Calculated properties

Within r2SCAN+rVV10 with HSE06 band edges, I-42m Ag2BaGeS4(100) on P63mc CdS(10-10) is found to have a valence offset (film less substrate) of 1.11 eV and a conduction offset (film less substrate) of 0.541 eV.

Within r2SCAN+rVV10 with HSE06 band edges, an AlGaN2(010) [wurtzite (10-10)]/MgWO4(010) heterostructure is found to have a valence offset (film less substrate) of 2.32 eV and a conduction offset (film less substrate) of 1.90 eV.